DFT results

- baddeleyite (zirconia), defect pair of a magnesium dopant on a zirconium site and a tantalum dopant on a zirconium site (Mg(Zr)–Ta(Zr)), charge 0, spin 1/2, about C1 symmetry, nucleus: Ta with 7 O at 1.87 to 2.29 Å, part of the defect, 4.26 Å from the atom with the most spin: r2SCAN on HSE06 geometries (remark: transition-metal guests' couplings missed their lab check; this charge is never the stable one; the isotropic part lacks core polarization; in a test radical the isotropic part was over 25% off the all-electron value) ¹⁸¹Ta anisotropic hyperfine parameter b (A∥ = a + 2b) -0.12 MHz